{"formula": "β-indium(II) selenide", "case": "nanosheet, layer number N = 1", "xc": "PBE0@PBE", "ionization energy [eV]": 6.82}
{"formula": "TaNbP2", "sg": "Imm2", "case": "(010) surface plane, thickness t = 6.7 Å", "xc": "PET-MAD-S 1.6 (machine-learned potential)", "E_surf [J m-2]": 2.76}
{"formula": "NiSi2", "sg": "Fm-3m", "case": "Bi substituting for Si, 1 in 16", "xc": "DFT (PBEsol)", "remark": "doubtful: it includes the strain energy of another functional's geometry", "energy of substitution [eV]": 3.05}
{"formula": "Hg3ZnTe4", "sg": "P-43m", "case": "Al substituting for Hg, 16.7% Al", "xc": "DFT (PBEsol)", "a-axis lattice constant [Å]": 6.403, "average distance from the impurity site to the 4 nearest atoms [Å]": 2.711, "per-atom volume change ΔV/V_0 [%]": -0.065}
{"formula": "YSbI6", "sg": "R3", "case": "nanosheet, layer number N = 1", "xc": "HSE06@PBE", "theoretical VBM–CBM gap [eV]": 3.47}
{"formula": "HfHgO3", "sg": "R32", "xc": "MACE-MPA-0 (machine-learned potential)", "cell volume per atom [Å3/atom]": 15.5}
{"formula": "Bi2Sb4Te9", "case": "neutral Sb-on-Te antisite (site 3 of 9) in a sheet, 30-atom supercell, referenced to the pure elements", "xc": "SevenNet-0 (machine-learned potential)", "defect formation energy [eV]": 0.71}
{"formula": "NaAg3I4", "sg": "P-43m", "xc": "DFT (PBE)", "average electronic part of the relative permittivity": 4.247}
{"formula": "TiCoPtAl", "sg": "Pmmm", "xc": "DFT (r2SCAN)", "remark": "doubtful: it includes the strain energy of another functional's geometry", "E_f [eV/atom]": -0.68}
{"formula": "ZrTiN2", "sg": "R-3m", "xc": "DFT (r2SCAN)", "electronic density of states near the Fermi level (within about 0.4 eV) [states/eV per atom]": 0.386}
{"formula": "Ga4Al3As7", "sg": "Cm", "case": "neutral Ga vacancy (site 4 of 4), 42 atoms per supercell", "xc": "DFT (PBEsol)", "highest spin moment of any atom [μ_B]": 0.096}
{"formula": "NbMoN2", "sg": "P-6m2", "xc": "PET-MAD-S 1.6 (machine-learned potential)", "compression modulus [GPa]": 256}
{"formula": "ZnIn2Te2Se2", "sg": "Fmm2", "xc": "DFT (r2SCAN)", "hole effective mass (harmonic mean over directions) [mₑ]": 0.259, "energy relative to the composition-weighted average of ZnIn2Se4 and ZnIn2Te4 in their I-42m forms [meV per atom]": 12.95}
{"formula": "Ru2GaP", "sg": "P21", "case": "(100) surface plane, thickness t = 9.4 Å", "xc": "DFT (PBE)", "remark": "doubtful: it includes the strain energy of another functional's geometry", "E_surf [J m-2]": 1.89}
{"formula": "WMoTe4", "sg": "Cm", "xc": "rVV10", "hole effective mass (harmonic mean over directions) [mₑ]": 1.458, "Hill-averaged shear modulus G_H [GPa]": 25.10, "polycrystalline Young's modulus (Hill) [GPa]": 62.29, "ν_H": 0.241}
{"formula": "C54-titanium disilicide", "xc": "DFT (PBEsol)", "electronic density of states near the Fermi level (within about 0.2 eV) [states/eV per atom]": 0.376}
{"formula": "WMoSi4", "sg": "Imma", "xc": "SevenNet-0 (machine-learned potential)", "cell volume per atom [Å3/atom]": 13.7}
{"formula": "Ti", "sg": "Fm-3m", "case": "(110) surface, 5.7 Å film", "xc": "DFT (PBE)", "remark": "doubtful: it includes the strain energy of another functional's geometry", "E_surf [J m-2]": 1.90, "lab value": "Ti (phase not stated): mean surface energy = 1.7 J/m² (high temperature, printed temperature unit doubtful)"}
{"formula": "Ni2SbTe2", "sg": "P63/mmc", "case": "(11-20) surface plane, thickness t = 5.8 Å", "xc": "DFT (PBEsol)", "electronic density of states near the Fermi level (within about 0.4 eV) [states/eV per atom]": 0.847}
{"formula": "PbS (lead sulphide)", "case": "nanosheet", "xc": "DFT (PBE)", "EA [eV]": 2.84}
{"formula": "Pb4SnS5", "sg": "R-3m", "xc": "DFT (PBE)", "cell volume per atom [Å3/atom]": 26.7}
{"formula": "ZrC", "case": "(001) film, about 9 Å thick, with Ti for the outermost Zr", "xc": "RPBE", "electronic density of states near the Fermi level (within about 0.2 eV) [states/eV per atom]": 0.156}
{"formula": "zincblende zinc monoselenide", "case": "(110) surface plane, thickness t = 12.0 Å", "xc": "DFT (PBEsol)", "theoretical minimum vertical band gap [eV]": 1.708, "lab value": "bulk ZnSe (cubic, F-43m): band gap = 2.67 eV (300 K)"}
{"formula": "Mo4Se7Te", "sg": "Pm", "case": "neutral Se vacancy (site 5 of 7), 24-atom cell, from the pure elements", "xc": "r2SCAN+rVV10", "remark": "doubtful: it includes the strain energy of another functional's geometry", "defect formation energy [eV]": 3.17}
{"formula": "GaAl2Sb3", "sg": "P3m1", "xc": "PBE0@PBE", "theoretical minimum vertical band gap [eV]": 1.617}
{"formula": "TiSe (titanium(II) selenide)", "sg": "P63/mmc", "case": "(10-10) surface plane, thickness t = 8.7 Å", "xc": "rev-vdW-DF2", "remark": "doubtful: it includes the strain energy of another functional's geometry", "E_surf [J m-2]": 1.18}
{"formula": "CuAl5", "sg": "Cmmm", "xc": "EAM (force field)", "frequency of the lowest Γ-point optical mode (negative values denote imaginary frequencies) [1/cm]": 216.8}
{"formula": "Co3Ag", "sg": "I4/mmm", "case": "(100) surface, 7.4 Å film", "xc": "DFT (PBE)", "E_surf [J m-2]": 1.59}
{"formula": "Ga3AsSb2", "sg": "I-4m2", "case": "(100) surface plane, thickness t = 8.5 Å", "xc": "hybrid DFT (HSE06)", "ionization energy [eV]": 4.95}
{"formula": "TiTaNb2N4", "sg": "P3m1", "case": "neutral Ta vacancy, 32-atom cell", "xc": "DFT (r2SCAN)", "mean radial displacement of the defect's first coordination shell (positive outward) [Å]": 0.089, "maximum host-atom displacement [Å]": 0.215}
{"formula": "LiRuSn4", "sg": "I4/mcm", "case": "neutral Li-on-Sn antisite, 24-atom cell, from the pure elements", "xc": "DFT (PBE)", "defect formation energy [eV]": 0.44}
{"formula": "HfZr3O8", "sg": "Pmm2", "case": "F substituting for O (site 6 of 6), 1 in 16", "xc": "DFT (LDA)", "a-axis lattice constant [Å]": 3.557, "lattice parameter b [Å]": 7.154, "c-axis length [Å]": 5.068, "average distance from the impurity site to the 10 nearest atoms [Å]": 2.413, "per-atom volume change ΔV/V_0 [%]": 0.044}